- CoIrGa in No. 123: PBEsol net spin moment 0.50 μB per atom
- Mg3Fe2H14 in No. 6: r2SCAN calculated minimum direct band gap 2.49 eV